DFT results

## HfNiSi (Pnma), r2SCAN structure, axes b < a < c
r2SCAN + spin-orbit coupling results
product ρλ of resistivity and mean free path (constant mean free path, along a): 142 ×10⁻¹⁶ Ω m²
product ρλ of resistivity and mean free path (constant mean free path, along b): 96.1 ×10⁻¹⁶ Ω m²
product ρλ of resistivity and mean free path (constant mean free path, along c): 124 ×10⁻¹⁶ Ω m²
product ρλ of resistivity and mean free path (constant mean free path, from the conductivity's mean over directions): 117 ×10⁻¹⁶ Ω m²

## CuAl2-type Zr$_2$Ni, r2SCAN-relaxed structure
r2SCAN + spin-orbit coupling results
product ρλ of resistivity and mean free path (constant mean free path, along a): 14.2 ×10⁻¹⁶ Ω m²
product ρλ of resistivity and mean free path (constant mean free path, along c): 17.4 ×10⁻¹⁶ Ω m²
product ρλ of resistivity and mean free path (constant mean free path, from the conductivity's mean over directions): 15.1 ×10⁻¹⁶ Ω m²

## Re$_3$Ge$_7$ (Cmcm), r2SCAN-relaxed structure, a < b < c
LAK results
product ρλ of resistivity and mean free path (constant mean free path, along a): 36.5 ×10⁻¹⁶ Ω m²
product ρλ of resistivity and mean free path (constant mean free path, along b): 175 ×10⁻¹⁶ Ω m²
product ρλ of resistivity and mean free path (constant mean free path, along c): 198 ×10⁻¹⁶ Ω m²
product ρλ of resistivity and mean free path (constant mean free path, from the conductivity's mean over directions): 78.6 ×10⁻¹⁶ Ω m²

## Pd7Se2 (P21/c), r2SCAN structure, axes b < a < c
DFT-r2SCAN results
product ρλ of resistivity and mean free path (constant mean free path, from the conductivity's mean over directions): 24.7 ×10⁻¹⁶ Ω m²

## Li$_2$Ga (Cmcm), crystal structure from r2SCAN, cell edges c, a, b in order of increasing length
r2SCAN + spin-orbit coupling results
product ρλ of resistivity and mean free path (constant mean free path, along a): 16.8 ×10⁻¹⁶ Ω m²
product ρλ of resistivity and mean free path (constant mean free path, along b): 21.4 ×10⁻¹⁶ Ω m²
product ρλ of resistivity and mean free path (constant mean free path, along c): 11.8 ×10⁻¹⁶ Ω m²
product ρλ of resistivity and mean free path (constant mean free path, from the conductivity's mean over directions): 15.7 ×10⁻¹⁶ Ω m²

## post-perovskite NaIrO$_3$, r²SCAN meta-GGA geometry, axes labelled b, c, a from longest to shortest
DFT-r2SCAN results
product ρλ of resistivity and mean free path (constant mean free path, along a): 8.44 ×10⁻¹⁶ Ω m²
product ρλ of resistivity and mean free path (constant mean free path, along b): 896 ×10⁻¹⁶ Ω m²
product ρλ of resistivity and mean free path (constant mean free path, along c): 14.6 ×10⁻¹⁶ Ω m²
product ρλ of resistivity and mean free path (constant mean free path, from the conductivity's mean over directions): 16.0 ×10⁻¹⁶ Ω m²

## Ba$_2$MgIr$_4$Ge$_4$ (Cmcm), DFT-r2SCAN optimised structure, b$_0$ < a$_0$ < c$_0$
DFT-PBEsol results
product ρλ of resistivity and mean free path (constant mean free path, along a): 25.4 ×10⁻¹⁶ Ω m²
product ρλ of resistivity and mean free path (constant mean free path, along b): 150 ×10⁻¹⁶ Ω m²
product ρλ of resistivity and mean free path (constant mean free path, along c): 23.3 ×10⁻¹⁶ Ω m²
product ρλ of resistivity and mean free path (constant mean free path, from the conductivity's mean over directions): 33.7 ×10⁻¹⁶ Ω m²

## Pt2CuAl (P4/mmm), r2SCAN structure
r2SCAN + spin-orbit coupling results
product ρλ of resistivity and mean free path (constant mean free path, along a): 24.9 ×10⁻¹⁶ Ω m²
product ρλ of resistivity and mean free path (constant mean free path, along c): 15.7 ×10⁻¹⁶ Ω m²
product ρλ of resistivity and mean free path (constant mean free path, from the conductivity's mean over directions): 20.8 ×10⁻¹⁶ Ω m²

## V5Si3 (I4/mcm), r2SCAN structure
DFT-r2SCAN results
product ρλ of resistivity and mean free path (constant mean free path, along a): 26.3 ×10⁻¹⁶ Ω m²
product ρλ of resistivity and mean free path (constant mean free path, along c): 26.6 ×10⁻¹⁶ Ω m²
product ρλ of resistivity and mean free path (constant mean free path, from the conductivity's mean over directions): 26.4 ×10⁻¹⁶ Ω m²

## rock salt lutetium monosulfide (Fm-3m), r2SCAN-relaxed structure
DFT-PBEsol results
product ρλ of resistivity and mean free path (constant mean free path): 9.35 ×10⁻¹⁶ Ω m²

## LuPtIn (P-62m), r2SCAN-relaxed structure
DFT-r2SCAN results
product ρλ of resistivity and mean free path (constant mean free path, along a): 21.5 ×10⁻¹⁶ Ω m²
product ρλ of resistivity and mean free path (constant mean free path, along c): 9.20 ×10⁻¹⁶ Ω m²
product ρλ of resistivity and mean free path (constant mean free path, from the conductivity's mean over directions): 14.9 ×10⁻¹⁶ Ω m²

## inverse perovskite Ba$_3$PbO, r2SCAN-relaxed structure
DFT-HSE06 results
remark: without dispersion, so weakly bound layers or chains may lie too far apart; its Fermi surface is small, so slight doping could change this greatly; it has a gap, or nearly one, in some functional, so may be no metal
product ρλ of resistivity and mean free path (constant mean free path): 961 ×10⁻¹⁶ Ω m²